First-principles data

Task: estimate the PBEsol result for Na3As-type Na3P.
Answer: calculated smallest direct gap 0.427 eV

Task: estimate the PBE+D3(BJ) result for trigonal Ga1 In3 Se3 Te1 (P3m1).
Answer: calculated smallest direct gap 0.336 eV

Task: estimate the PBEsol result for monoclinic Nb1 O5 Ta1 (P2/m) ((010)-plane biaxial strain: -1.5%).
Answer: calculated smallest direct gap 1.879 eV

Q: What does PW91 give for a 2D sheet of Hf1 S1 Se1 (biaxial in-plane strain ε = +1.6%)?
A: The calculated smallest direct gap is 1.651 eV.